Calculated properties

crystal  system  functional  remark  Al 2p3/2 core ionization energy (relative to the vacuum level of the surface with no adsorbate, calibrated using one experimental peak) [eV]
clean α-Al$_{2}$O$_{3}$(0001) surface  surface Al atom (bonded to 5 O; 1.5 Å below the adsorbate-free surface's top heavy atom) beside the adsorbed product of the step BCl3 → BCl2* + Cl*, coverage 0.73 per nm²  r²SCAN ΔSCF on r²SCAN+rVV10 geometries  its lab check passed, but had no case like this; its calibration, in a metal, may not carry over; the product may have lower forms  78.81